First-principles data

Formula	Case	Method	Remark	Result
bond scission of adsorbed CHCCCH that gives CHCCC* and H* on ruthenium (10-15)	-	harmonic transition-state theory on optB88-vdW//rev-vdW-DF2	the same calculation in rev-vdW-DF2 missed its lab check on barriers	log10 of the forward rate constant in s⁻¹ (200 °C) 5.6; log10 of the forward rate constant in s⁻¹ (300 °C) 7.0; log10 of the forward rate constant in s⁻¹ (400 °C) 8.0; log10 of the backward rate constant in s⁻¹ (300 °C, per site at unit coverages) 5.9; log10 of the reaction probability per collision from the gas (300 °C) 0.0
IrO(CH2CHCHCH2)(a) → IrO(a) + CH2CHCHCH2(a) on the iridium (211) surface	-	harmonic transition-state theory on r2SCAN+rVV10//rev-vdW-DF2	the same calculation in rev-vdW-DF2 missed its lab check on barriers; the barrier may be far too high, as the path may not begin at the reactant's lowest pose	log10 of the forward rate constant in s⁻¹ (200 °C) 8.1; log10 of the forward rate constant in s⁻¹ (300 °C) 9.0; log10 of the forward rate constant in s⁻¹ (400 °C) 9.6; log10 of the backward rate constant in s⁻¹ (300 °C, per site at unit coverages) 1.0
reaction Rh(acac)(CO)2* → Rh(CH3C(O)CHC(CH2)O)(CO)2* + H* on Rh(111) precovered with 6.4 CH3 per nm²	1.57 nm² cell, acac: acetylacetonate	harmonic transition-state theory on r2SCAN+rVV10//rev-vdW-DF2	the same calculation in rev-vdW-DF2 missed its lab check on clean surfaces' barriers; the barrier may be too high, as the path starts above the reactants' lowest state; the slab's lower magnetic state isn't used; may be too fast, as any rise to the separated fragments isn't counted	log10 of the forward rate constant in s⁻¹ (200 °C) 1.7; log10 of the forward rate constant in s⁻¹ (300 °C) 3.5; log10 of the forward rate constant in s⁻¹ (400 °C) 4.7; log10 of the reaction probability per collision from the gas (300 °C, if the layer doesn't block it) 0.0
the reaction Ti(N(CH3)2)2* → Ti(N(CH3)2)* + N(CH3)2* on Si-terminated C54-TiSi2(111)	-	harmonic transition-state theory on optB88-vdW//rev-vdW-DF2	the same calculation in rev-vdW-DF2 missed its lab check on barriers	log10 of the forward rate constant in s⁻¹ (200 °C) 11.7; log10 of the forward rate constant in s⁻¹ (300 °C) 12.0; log10 of the forward rate constant in s⁻¹ (400 °C) 12.3; log10 of the backward rate constant in s⁻¹ (300 °C, per site at unit coverages) 11.1
the reaction CHCC* + O* → CCC* + OH* on Mo(111)	-	harmonic transition-state theory on r2SCAN+rVV10//rev-vdW-DF2	the same calculation in rev-vdW-DF2 missed its lab check on barriers	log10 of the forward rate constant in s⁻¹ (200 °C, per site at unit coverages) -4.4; log10 of the forward rate constant in s⁻¹ (300 °C, per site at unit coverages) -1.3; log10 of the forward rate constant in s⁻¹ (400 °C, per site at unit coverages) 0.9; log10 of the backward rate constant in s⁻¹ (300 °C, per site at unit coverages) 8.9
TiH(NH)(a) → Ti(NH)(a) + H(a) on TiN(100)-N/Ti	-	harmonic transition-state theory on RPBE//rev-vdW-DF2	-	log10 of the forward rate constant in s⁻¹ (200 °C) -2.4; log10 of the forward rate constant in s⁻¹ (300 °C) 0.4; log10 of the forward rate constant in s⁻¹ (400 °C) 2.4; log10 of the backward rate constant in s⁻¹ (300 °C, per site at unit coverages) 9.7
splitting of chemisorbed SiH3Cl into adsorbed SiH3 and a chlorine adatom on Si-terminated MoSi2(112) with the tetragonal structure	-	harmonic transition-state theory on r2SCAN+rVV10//rev-vdW-DF2	the same calculation in rev-vdW-DF2 missed its lab check on barriers	log10 of the forward rate constant in s⁻¹ (200 °C) 7.2; log10 of the forward rate constant in s⁻¹ (300 °C) 7.9; log10 of the forward rate constant in s⁻¹ (400 °C) 8.4; log10 of the backward rate constant in s⁻¹ (300 °C, per site at unit coverages) -3.5; log10 of the reaction probability per collision from the gas (300 °C) -4.3
bond scission of adsorbed CH3CH(CH3)N that gives CH3C(CH3)N* and H* on copper (111)	-	harmonic transition-state theory on optB88-vdW//rev-vdW-DF2	the same calculation in rev-vdW-DF2 missed its lab check on barriers	log10 of the forward rate constant in s⁻¹ (200 °C) 3.7; log10 of the forward rate constant in s⁻¹ (300 °C) 5.4; log10 of the forward rate constant in s⁻¹ (400 °C) 6.6; log10 of the backward rate constant in s⁻¹ (300 °C, per site at unit coverages) 3.0
the reaction Ti(N(CH3)2)2(Cp)* → Ti(N(CH3)2)2* + (Cp)* on Al-terminated Al3Ti(110)	-	harmonic transition-state theory on optB88-vdW//rev-vdW-DF2	the same calculation in rev-vdW-DF2 missed its lab check on barriers; the saddle has no imaginary mode on a rigid slab; a much lower path may exist; DFT didn't follow the whole path	log10 of the forward rate constant in s⁻¹ (200 °C) -3.4; log10 of the forward rate constant in s⁻¹ (300 °C) -0.3; log10 of the forward rate constant in s⁻¹ (400 °C) 1.8; log10 of the backward rate constant in s⁻¹ (300 °C, per site at unit coverages) 0.8
the reaction CH3NCH2* → CH3NCH* + H* on Ni/Si-terminated NiSi(010) (axes b < a < c)	-	harmonic transition-state theory on r2SCAN+rVV10//rev-vdW-DF2	the same calculation in rev-vdW-DF2 missed its lab check on barriers	log10 of the forward rate constant in s⁻¹ (200 °C) 3.7; log10 of the forward rate constant in s⁻¹ (300 °C) 5.5; log10 of the forward rate constant in s⁻¹ (400 °C) 6.7; log10 of the backward rate constant in s⁻¹ (300 °C, per site at unit coverages) 5.8; log10 of the reaction probability per collision from the gas (300 °C) 0.0
AlH3* + CoCl2* -> AlH3Cl* + CoCl* on Al/Co-terminated CoAl (110)	-	harmonic transition-state theory on rev-vdW-DF2	this method missed its lab check on barriers; the program warned about an electronic state; only an estimate, as no saddle converged	log10 of the forward rate constant in s⁻¹ (200 °C, per site at unit coverages) 12.7; log10 of the forward rate constant in s⁻¹ (300 °C, per site at unit coverages) 12.6; log10 of the forward rate constant in s⁻¹ (400 °C, per site at unit coverages) 12.6; log10 of the backward rate constant in s⁻¹ (300 °C, per site at unit coverages) 9.4
the reaction CH3CH2CHC* → CH3CHCHC* + H* on Al-terminated γ-TiAl(110)	-	harmonic transition-state theory on r2SCAN+rVV10//rev-vdW-DF2	the same calculation in rev-vdW-DF2 missed its lab check on barriers; the slab's lower magnetic state isn't used	log10 of the forward rate constant in s⁻¹ (200 °C) 2.8; log10 of the forward rate constant in s⁻¹ (300 °C) 4.6; log10 of the forward rate constant in s⁻¹ (400 °C) 5.9; log10 of the backward rate constant in s⁻¹ (300 °C, per site at unit coverages) 2.1